formula	space group	case	method	remark	dNN(F) at the dislocation core, q = +1 [Å]	net atomic charge of F at the dislocation core from Löwdin population analysis, charge state +1 [e]	distance of the lowest-energy site from the dislocation core centre, charge state +1 [Å]	excess Voronoi cell volume in the defect-free core at its preferred segregation site (charge state +1) [%]
SiC	F-43m	F_i at the Si-terminated core of the Lomer dislocation, Burgers vector 1/2⟨110⟩, line along ⟨110⟩, glide plane (001), core structure: 5/7 ring, one defect per 12.3 Å of line	r²SCAN	the crystal between the cell's cores is strongly sheared	1.71	-0.38	1.4	3.2